First-principles data

- gaseous GaMe3(thf)⁺, doublet, cation of: trimethyl(tetrahydrofuran)gallium: ωB97X-D3(BJ) highest Hirshfeld spin density on any one methyl ligand 0.77, Hirshfeld spin population on the tetrahydrofuran ligand 0.01